When N_Si at the 90° Shockley partial in Si [Fd-3m] (Burgers vector 1/6⟨112⟩, line along ⟨110⟩, glide plane (111), core structure: glide set, with the single-period reconstruction, one defect per 15.4 Å of line) is calculated with HSE06 on r²SCAN geometries (remark: the same calculation in r2SCAN missed its lab check; the clean core has a lower form, which was corrected for), the binding energy to the dislocation in charge state 0 (positive = attractive) is 1.33 eV, the binding energy to the dislocation in charge state +1 (positive = attractive) is 1.32 eV and the binding energy to the dislocation in charge state -1 (positive = attractive) is 1.64 eV.
We ran HSE06 on r²SCAN geometries on C_Si at the Si core of the Frank partial bounding an intrinsic stacking fault in SiC [P6_3mc] (4H polytype, b = 1/4[0001], line direction ⟨11-20⟩, fault plane (0001), lowest-energy core found, one defect every 12.3 Å along the line) (remark: the same calculation in r2SCAN missed its lab check in Si) and found that its segregation energy to the dislocation with EF at VBM + 0.59 eV, sign chosen so that positive means attraction is 2.74 eV and its segregation energy to the dislocation with EF at VBM + 2.27 eV, sign chosen so that positive means attraction is 1.70 eV.
We ran HSE06 on r²SCAN geometries on Ge_P substitutional defect at a 90° Shockley partial with P core in indium phosphide (InP) [F-43m] (Burgers vector 1/6⟨112⟩, line along ⟨110⟩, glide plane (111), core structure: glide set, with the double-period reconstruction, one defect per 16.7 Å of line) (remark: the same calculation in r2SCAN missed its lab check in Si; includes the potential of a charged line, which depends on the cell) and found that its segregation energy to the dislocation with EF at VBM + 0.55 eV, sign chosen so that positive means attraction is 1.05 eV and its segregation energy to the dislocation with EF at VBM + 1.35 eV, sign chosen so that positive means attraction is 1.05 eV.